Crystal; Symmetry; System; Method; Remark; Highest-frequency Γ mode without LO–TO splitting [cm-1]
PdTa; Pmma, no. 51; -; DFT (r2SCAN); without LO-TO splitting; 197
In₄NPAs₂; R3m, no. 160; +1% uniaxial strain along [1-100]; SevenNet-0 (machine-learned potential); without LO-TO splitting; 460